formula	space group	case	method	remark	result
SiO₂ (amorphous, F coverage 4.1 nm⁻²)	-	etch step (*O)2SiF2 + ClF3(g) → (*O)SiF3 + *OClF2 (ClF3 breaking the Si-O back bond; once the site has reacted with 1 HF), at the Si that starts bonded to F at 1.56, F at 1.57, O at 1.60 and O at 1.60 Å, whose 1.60 Å bond breaks, 1.45 nm² cell	transition-state theory on rev-vdW-DF2//r2SCAN+rVV10	r2SCAN+rVV10 missed its lab check on barriers; a lower path may exist; one patch of a glass that a learned potential made; one site of one small amorphous model; the surface is metastable, as it has a lower form	base-10 logarithm of the reaction rate in s⁻¹ per unoccupied site, starting from the gaseous reactant at 1 Torr and 25 °C -5.0; base-10 logarithm of the reaction rate in s⁻¹ per unoccupied site, starting from the gaseous reactant at 1 Torr and 250 °C -2.8; base-10 logarithm of the reaction rate in s⁻¹ per unoccupied site, starting from the gaseous reactant at 1 Torr and 600 °C -1.4; base-10 logarithm of the first-order rate constant in s⁻¹ for reaction of the adsorbed reactant at 25 °C 0.9; base-10 logarithm of the first-order rate constant in s⁻¹ for reaction of the adsorbed reactant at 250 °C 5.4; base-10 logarithm of the first-order rate constant in s⁻¹ for reaction of the adsorbed reactant at 600 °C 7.8
monoclinic ZrO2	P21/c	Pd on Zr's site, charge +2, spin 1, about C1 symmetry, nucleus: Zr with 7 O at 2.03 to 2.33 Å, 2.33 Å from the atom with the most spin	r2SCAN on HSE06 geometries	hardly checked against measurements for such a metal; a lower, rearranged state exists; the isotropic part is numerically unsure by about 3 MHz; the isotropic part lacks core polarization; in a test radical the isotropic part was over 25% off the all-electron value	isotropic component of the ⁹¹Zr hyperfine tensor 8.15 MHz
non-crystalline In-Zn oxide of metal composition In:Zn = 5:1	-	O atom (bonded to 3 In at 2.03 to 2.21 Å), defect-free, quenched sample 4	HSE06 on r2SCAN geometries	such values missed their lab check; a learned potential made the glass	NQCC C_Q for ¹⁷O 3.57 MHz
Al(CH₃CH(CH₂)CH₃)2I* decomposition to Al(CH₃CH(CH₂)CH₃)2* + I* on the Al termination of Al₃Ti(110)	-	-	harmonic transition-state theory on rev-vdW-DF2	this method missed its lab check on barriers; no saddle, as the path falls straight to the products; further bonds break past the saddle	log10 k_fwd (s⁻¹) at 200 °C 12.5; log10 k_fwd (s⁻¹) at 300 °C 12.4; log10 k_fwd (s⁻¹) at 400 °C 12.4; log10 of the backward rate constant in site⁻¹ s⁻¹ at 300 °C and unit coverages 10.2
Si(100)-(2×1) with every dimer capped by one OH and one H, the OH groups aligned on one side of the row	-	Cl atom (in Cl4Si2; bonded to Si; one of 4 alike) of the adsorbed product of the step O-H* + O-Si(SiCl3)Cl2* → (O)2Si(SiCl3)Cl* + HCl (earlier: Si2Cl6 binds at O-H and loses Cl as HCl; SiCl3 = trichlorosilyl), coverage 0.85 per nm²	r2SCAN ΔSCF on r2SCAN+rVV10 geometries	not checked against measurements; the surface is metastable, as it has a lower form; the product may have lower forms	Cl 2p3/2 core-level shift (CLS) from the line of Cl bound to Si in gas-phase Si₂Cl₆ -1.63 eV; Cl 2p3/2 CLS in the initial-state approximation, relative to Cl bonded to Si in isolated Si₂Cl₆ molecules -0.73 eV; electronic relaxation part of the chlorine 2p3/2 XPS shift, referenced to Cl attached to Si in Si₂Cl₆ vapour -0.90 eV
amorphous phase of In-Ga-Zn-O with 10:1:1 cation stoichiometry	-	In atom (bonded to 6 O; 3.72 Å from the defect) at interstitial H (charge -1; as a hydroxyl; nearest metals In at 2.5 Å, In at 2.7 Å, In at 2.8 Å, Ga at 2.8 Å and Ga at 2.9 Å)	LAK on r2SCAN geometries	such values missed their lab check, which had only other elements; a learned potential made the glass; it may ionize in a larger cell; metals trap two of the electrons, and in HSE06 such forms are almost never as stable as charge +1	indium-115 quadrupolar coupling C_Q 139 MHz
adsorbate-free Cu (100) facet	-	surface Cu atom (bonded to 8 Cu, and to O of the adsorbate; 0.1 Å above the adsorbate-free surface's top heavy atom; one of 4 alike) beside reacted N2O (split into N2 (on Cu) and O (on Cu)), coverage 0.99 per nm²	r2SCAN+rVV10	other products may be lower	minimum Cu–Cu bond length 2.48 Å; largest bond length d(Cu–Cu) 2.61 Å; interatomic distance of the Cu-O bond (substrate to adsorbate) 1.97 Å
the gas-phase reaction MoH2Cp2 + Si(NH2)4 → MoH2(NH2)Cp + Si(NH2)3(cyclo[CHCHCHCHCH])	-	second reactant: a molecular model of an amino group; surface modeled: silicon nitride	ωB97X-D3(BJ)	-	r(Mo–C) of the reacting bond in the first reactant 2.22 Å; Mo-C Mayer BO (reacting bond, reactant 1) 2.41; Hirshfeld partial charge on the Mo atom of the first reactant 0.35 e; bond distance d(Si–N) (reactant 2, reacting bond) 1.72 Å; MBO of the reacting Si–N bond in reactant 2 1.18; Hirshfeld charge at the Si center of the second reactant 0.46 e